Computed values

| formula | symmetry | case | method | remark | result |
|---|---|---|---|---|---|
| In-Zn-O in the amorphous phase (In:Zn at. ratio 1:5) | - | O atom (neighbours Zn at 1.90 Å (which has 4 O), Zn at 1.93 Å (4 O), Zn at 2.05 Å (4 O), In at 2.30 Å (5 O); 2.5 Å from the defect) at interstitial H (charge 0; as H on metal; nearest metals Zn at 1.8 Å, In at 2.0 Å, Zn at 2.8 Å, Zn at 2.9 Å and Zn at 3.0 Å) | HSE06 on r2SCAN geometries | a learned potential made the glass; the structure isn't a minimum in HSE06; this form is never the stable one in HSE06 | isotropic component of the ¹⁷O hyperfine tensor -28.2 MHz; ¹⁷O hyperfine principal value (smallest in magnitude) -15.7 MHz; intermediate-magnitude ¹⁷O A-tensor principal component -15.8 MHz; largest-magnitude principal value of the ¹⁷O hyperfine tensor -53.2 MHz |
| polar orthorhombic (Pca21) ZrO2 with Sc on 3.12% of the cation sites and V on 3.12% of the cation sites | - | stress-free, one quasi-random Zr30ScVO64 cell, single domain, axis 1 the long one and 3 along the polarization as counted from fluorite | r2SCAN+rVV10 | - | clamped-ion e33 0.65 C/m2; e33 − e33^(0), with e33^(0) the clamped-ion term -2.39 C/m2; elastic constant C33 without internal-strain relaxation 426 GPa |
| gas-phase dissociative ionization e⁻ + SiCl2(SMe) → SiCl2⁺ + SMe + 2 e⁻ | - | - | B2GP-PLYP-D3(BJ)//ωB97X-D3(BJ) | not checked against measurements | thermodynamic threshold energy at 0 K 11.45 eV |
| amorphous In-Ga-Zn oxide (In:Ga:Zn = 1:2:1) | - | O atom (bonded to 1 In, 2 Ga and 1 Zn; 2.83 Å from the defect) at an O vacancy holding two H (charge +2; as one H on metal and a hydroxyl; the missing O was bonded to 1 In, 2 Ga and 1 Zn; nearest metals Ga at 1.7 Å, Ga at 2.2 Å, In at 2.4 Å, Zn at 2.5 Å and Zn at 3.6 Å) | r²SCAN | such values missed their lab check; a learned potential made the glass | NQCC C_Q for ¹⁷O 1.89 MHz; electric field gradient asymmetry parameter 0.82 |
| AlN(10-10) + 13.0 Cl/nm² (adsorbed on the bare surface) | - | in-plane supercell area: 0.93 nm2 | r2SCAN+rVV10 | a rebuilt layer, which a real surface needn't reach; from a provisional projection | arithmetic mean of the Cl-Al ICOHP over added Cl atoms bonded to 1 Al -7.26 eV; avg. Cl-Al bond order from ICOBI, added Cl on 1 Al 0.88 |
| methyl-terminated amorphous SiO2 with residual OH (2.8 Si-CH3 and 1.4 OH per nm²), a model of SiOCH | - | reaction OH* + triazole → C2H2N3* + H2O (triazole = 1,2,4-triazole), cell footprint 1.45 nm², gas pressure set to 10 Pa | transition-state theory on r2SCAN+rVV10 | this method missed its lab check on sticking probabilities; one patch of a glass that a learned potential made; the slab may have a lower form | k_B T² d ln k/dT for the reaction from the adsorbed state at 250 °C 1.43 eV; log10 of the prefactor of the reaction from the adsorbed state in s⁻¹ at 250 °C 12.1; log10(k/s⁻¹) from the adsorbed state at 250 °C -1.6; log k_b (base 10, backward reaction, s⁻¹) at 250 °C 9.0; log10 of the probability of reaction per gas-surface collision at 250 °C -10.3 |
| diamond cubic Si | - | O_{Si} center, 1×10²⁰ defects per cm³, -1 charge state, spin 1/2, O relaxed to an interstitial-like position next to its vacated site, excluding scattering by free carriers | r2SCAN + T-matrix and Boltzmann transport | this method missed its lab check on dopants that give free carriers; leaves out scattering by the defect's spin or reorientation | average defect scattering rate of 1 THz phonons from the force-constant difference alone 0.39 ns⁻¹; average defect scattering rate of 1.5 THz phonons from the force-constant difference alone 2.6 ns⁻¹; average defect scattering rate of 2 THz phonons from the force-constant difference alone 14 ns⁻¹; average defect scattering rate of 3 THz phonons from the force-constant difference alone 220 ns⁻¹; average defect scattering rate of 4 THz phonons from the force-constant difference alone 160 ns⁻¹; average defect scattering rate of 6 THz phonons from the force-constant difference alone 160 ns⁻¹ |
| the gas-phase reaction ZrCl(NMe2)3 → ZrCl(NMe2)2 + NMe2 | - | - | a collision-limit estimate on ωB97M(2)//PBE0-D3(BJ) | not checked against measurements | common logarithm of an upper bound on the high-pressure-limit rate constant in s⁻¹ at 200 °C -22.0; common logarithm of an upper bound on the high-pressure-limit rate constant in s⁻¹ at 300 °C -14.7; common logarithm of an upper bound on the high-pressure-limit rate constant in s⁻¹ at 400 °C -9.5 |
| Nd-doped polar orthorhombic HfO2 (Pca2₁) with Nd on 18.8% of cation sites and charge-compensating vacancies on 4.69% of O sites | - | zero stress, one Hf26Nd6O61 special quasirandom structure (SQS) | r2SCAN+rVV10 | the polar phase is strongly distorted | mass per unit volume 9.663 g/cm³; ω_eff of the polar phonons 278 cm⁻¹ |
| the aqueous cleavage of the Si-Si bond of SiH2(OH)-SiH2OH (a cluster model of silicon) by HF | - | 3 further explicit waters, etchant at 1 mol/L, associative path | DLPNO-CCSD(T)/CBS//B3LYP-D4 plus ωB97M-V/SMD solvation | this method missed its lab check; the change with temperature is unreliable | log10 k (Eyring, per bond, k in s⁻¹, 80 °C, 1 M etchant) 0.5 |
| the gas-phase dissociative electron attachment e⁻ + TeMe(vinyl) → TeMe + C2H3⁻ | - | - | PBE0-D3(BJ)//ωB97X-D3(BJ) | not checked against measurements | thermodynamic threshold energy at 0 K 2.10 eV |
| S_Si defect 4.4 Å beneath the Co/Si-terminated (100) surface of CoSi | - | - | RPBE on rescaled rev-vdW-DF2 geometries | the same calculation in rev-vdW-DF2 missed its lab check on pure metals; the clean slab may be magnetic | ΔE for host + H2S(g) → host with S replacing one Si + H2(g) + Si(s) 2.50 eV |
| wurtzite GaN doped with 8.33% Gd on the cation sites | - | (0001) film, equibiaxial strain +3%, one SQS realization, cell contents Ga44Gd4N48 | PBEsol | not checked against measurements | lattice parameter a 3.336 angstrom; lattice constant c 5.128 angstrom |
| *CH2C(O)O + *O → *CHC(O)O + *OH on Ru(10-15) | - | - | harmonic transition-state theory on rev-vdW-DF2 | this method missed its lab check on barriers | base-10 logarithm of the per-site forward rate constant in s⁻¹ at 200 °C and unit coverages -1.3; base-10 logarithm of the per-site forward rate constant in s⁻¹ at 300 °C and unit coverages 1.2; base-10 logarithm of the per-site forward rate constant in s⁻¹ at 400 °C and unit coverages 3.0; log10 of the reverse rate constant in s⁻¹ at 300 °C, per site at unit coverages 3.7 |
| Mo(C6H6)2 adsorbed on bare θ-TaN(0001), ending in Ta | - | coverage 1.12 per nm², intact | vdW-DF2 | partly dissociated, with a bond stretched by over 18%; the surface is metastable, as it has a lower form | shortest adsorbate–surface Mo–Ta distance 2.96 angstrom |
| polar orthorhombic (Pca21) ZrO2 with Y on 6.25% of the cation sites and F on 3.12% of the anion sites | - | fully relaxed at zero stress, one Zr30Y2O62F2 special quasirandom structure, uniform switching path that exchanges the polar and spacer layers | r2SCAN+rVV10 | - | volume per cation site at the transition state 34.46 Å3; calculated band gap E_g (at the transition state) 4.58 eV |
| amorphous Si3N4 with 4.3 NH2 and 4.3 NH per nm² | - | (1,3-cyclohexadiene)(p-cymene)ruthenium adsorbed, 1.16 nm² cell, gas at 10 Pa | transition-state theory on HSE06-D3(BJ)//r2SCAN+rVV10 | not checked against measurements; one patch of a glass that a learned potential made; the slab has a lower form | log10 θ_eq of the intact molecule at 250 °C, neglecting reactions -4.1 |
| H–Sb pair (neutral atoms, isolated) | - | CM-frame energies, classical scattering off the repulsive wall of the lowest electronic state found | scalar-relativistic CCSD(T) | not checked against measurements | σ_MT(E = 100 eV) 1.18 Å²; σ_MT(E = 300 eV) 0.550 Å²; σ_MT(E = 1000 eV) 0.204 Å²; σ_MT(E = 3000 eV) 0.0654 Å² |
| TiF4 + H2O2 → Ti(OOH)F3 + HF (gas-phase protonolysis) | - | - | transition-state theory with Eckart tunneling on PBE0-D3(BJ)//ωB97X-D3(BJ) | the same calculation in ωB97M-V missed its lab check on rates | log10 of the bimolecular rate constant in cm³/(molecule·s) at 100 °C (high-pressure limit) -18.1; log10 of the bimolecular rate constant in cm³/(molecule·s) at 200 °C (high-pressure limit) -17.3; log10 of the bimolecular rate constant in cm³/(molecule·s) at 300 °C (high-pressure limit) -16.7; log10 of the bimolecular rate constant in cm³/(molecule·s) at 400 °C (high-pressure limit) -16.2 |
| dissociative attachment of a free electron to SnF3Br (gas phase, products SnF2Br⁻ and F) | - | - | B2GP-PLYP-D3(BJ)//ωB97X-D3(BJ) | not checked against measurements | thermodynamic threshold energy at 0 K 0.38 eV |
| 3C-SiC | F-43m | H on C's site, neutral, 1 unpaired electron, H relaxed off the site, 1e20 defects/cm³, 300 K, relaxation-time approximation | HSE06 (partly with r2SCAN force constants) + T-matrix and Boltzmann transport | the same calculation in r2SCAN missed its lab check; leaves out scattering by the defect's spin or reorientation; may not be converged in the phonon mesh; from a small supercell, whose images affect the defect strongly | phonon frequency f_50 at 50% of the accumulated κ_ph 1.9 THz; mean free path below which phonons carry 50% of the heat 2800 nm |
| a layer of atomic O on the Si-terminated CoSi2(111) surface | - | 4.0 O atoms/nm² | rev-vdW-DF2 | this method missed its lab check on pure metals; the thin clean slab is slightly more stable with its upper planes slid | mean adsorption energy per O atom (O taken from gaseous H2O minus H2, negative if exothermic) -0.30 eV |
| polar orthorhombic (Pca21) ZrO2 with uncompensated vacancies on 4.69% of the O sites | - | stress-free, Zr32O61 cell | r2SCAN+rVV10 | - | effective coordination number of zirconium 6.4; mean bond length around Zr 2.142 angstrom; effective coordination number of oxygen 3.4; mean bond length around O 2.141 angstrom |
| InGaZnO4 in the amorphous phase | - | Ga atom (neighbours O at 1.92, 1.95, 1.98, 2.07, 2.09 and 2.22 Å; nearest metal Zn at 2.97 Å), melt-quench model no. 6, without defects | LAK ΔSCF on r2SCAN geometries | not checked against measurements; a learned potential made the glass | gallium 2p core-level binding energy minus its mean value in the film without defects 0.15 eV |
| Si–O bond cleavage in SiF3-OPO(OH)2 (a cluster model of phosphosilicate glass) by HF2⁻ in aqueous solution | - | 3 additional explicit water molecules, 1 M etchant, associative pathway, not the lowest path found | LC-ωPBE-D3(BJ)/SMD//B3LYP-D4 | this method missed its lab check | ΔG‡ at 25 °C (maximum rise in G from the reactants or any prior minimum) 35.9 kJ mol⁻¹ |
| hydrogen interstitial (H_i) in a-In-Ga-Zn-O with In:Ga:Zn = 3:2:1 | - | 174-atom cell, configuration 5 | HSE06 (relaxed in HSE06) + transition-state theory with r2SCAN prefactors | a learned potential made the glass; the activation energy is too high, to judge by measurements | Arrhenius E_a of defect diffusivity D, charge +1, 100–400 °C 0.93 eV; common logarithm of the pre-exponential diffusion constant D₀ in cm² s⁻¹, charge state +1, 100 to 400 °C -2.2 |
| Fe–Sn pair (neutral atoms, isolated) | - | spin-polarized (unrestricted), lowest state found | scalar-relativistic CCSD(T) | less sure, as one determinant describes the pair poorly; unlike r2SCAN's | net unpaired electron count at an internuclear distance of 1.2 Å 2 |
| gas-phase reaction Ta(NtBu)(OtBu)3 → Ta(NtBu)(OH)(OtBu)2 + Me2C=CH2 | - | - | ωB97M-V//PBE0-D3(BJ) | not checked against measurements | one-step enthalpy of the transition state relative to the reactants at 298 K 239.5 kJ mol⁻¹; Gibbs free energy of activation at 298 K and 1 bar (one step) 232 kJ mol⁻¹; Gibbs free energy of activation at 500 K and 1 bar (one step) 227 kJ mol⁻¹; Gibbs free energy of activation at 700 K and 1 bar (one step) 222 kJ mol⁻¹ |
| Ir(111) with one fcc-bound O atom per four top-layer Ir atoms (2×2 periodicity) | - | N atom (in N2; bonded to N) of reacted N2O (split into N2 (on Ir) and O (on Ir)), adsorption density 0.98 nm⁻² | r2SCAN+rVV10 | other products may be lower | N–N bond length 1.11 angstrom; height along the surface normal, measured from the adsorbate-free slab's topmost heavy atom 1.9 angstrom |
| CH3CH2CH2C adsorbed on C54-TiSi2(111) with Si termination | - | - | rev-vdW-DF2 | this method missed its lab check | energy of formation from CH4(g) and H2(g) 2.94 eV |
| α-Ge | - | Zn_{i} center, +2 charge state, lattice parameters fixed at experimental values | r²SCAN | such values missed their lab check; one k-point can split like atoms by about 0.3 eV | Ge 2p ΔBE (initial state, defective minus perfect crystal, 4-atom average at 2.6 Å from the defect center) 0.69 eV; Ge 2p ΔBE (initial state, defective minus perfect crystal, 6-atom average at 2.9 Å from the defect center) 0.62 eV; Ge 2p ΔBE (initial state, defective minus perfect crystal, 5-atom average at 4.7 Å from the defect center) 0.38 eV |
| In-Ga-O in the amorphous phase (In:Ga at. ratio 2:1) | - | O atom (bonded to 2 In and 1 Ga at 1.95 to 2.25 Å), melt-quench model no. 2, without defects | HSE06 on r2SCAN geometries | such values missed their lab check; a learned potential made the glass | NQCC C_Q for ¹⁷O -5.88 MHz |